DFT results

Crystal & Case & Method & Remark & Result \\
\hline
N-vacancy defect near the interface between HfO$_2$ and GaN(0001) & 1.5 Å inside GaN from interface 1, HfO$_2$/GaN on the (0001) Ga face & hybrid DFT (HSE06) & one site in one model; one charge is only metastable; this method missed its lab check & (-1/-2) charge transition level above the VBM of GaN 3.83 eV; (-1/-3) charge transition level above the VBM of GaN 3.79 eV; (-2/-3) charge transition level above the VBM of GaN 3.75 eV \\
N-vacancy defect near the interface between Si$_3$N$_4$ and GaN(1-100) & 1.6 Å into the GaN from interface 2, site bonded to 4 Ga & HISS & one site in one model; one charge is only metastable; the same calculation in HSE06 missed its lab check & (-1/-2) charge transition level above the VBM of GaN 4.64 eV \\
near-interface V_N–Cl defect in the SiO$_2$/GaN(1-100) stack & 0.5 Å from interface 1 on the GaN side & hybrid DFT (HSE06) & one site in one model; one charge is only metastable; includes a wider rearrangement of the stack; its depth differs with its charge; this method missed its lab check & (+2/+1) charge transition level above the VBM of GaN 3.28 eV \\